Computed values

compound, case, method, remark, passivation reaction energy (negative if exothermic) exchanging atoms with grey As and graphite (Fermi level at mid-gap of 4H-SiC) [eV]
a C dangling bond (backed by three Si) with As in place of the C near the interface of SiO2 on the polar faces of 4H-SiC, "0.9 Å into the 4H-SiC from interface 2, the C face, (000-1), of 4H-SiC against SiO2", HISS, one site in one model; not checked against measurements, -0.49